Simulation summary

Pt2Ni2GeSi3 [Pm] (-0.8% biaxial strain in the (001) plane) was studied in PET-OMat-S (machine-learned potential), where its strain energy equals 1.423 meV per atom and its average in-plane stress (σxx + σyy)/2 (tensile > 0) equals -2.042 GPa.